According to r2SCAN, ZrSc3N4 (Cmmm) (remark: without LO-TO splitting) has a highest zone-center phonon of 631 cm⁻¹.

At the r2SCAN level, Ni2Mn3 (P4/mmm) (remark: without LO-TO splitting) shows a highest zone-center phonon of 271 cm⁻¹.